Calculated properties

r2SCAN predicts that rhombohedral BiMn2SbO6 (R3, rhombohedral) has a calculated band gap Eg of 0.0 eV. LDA gives YCl3 (R-3) (at 1 GPa) a calculated band gap Eg of 4.1 eV.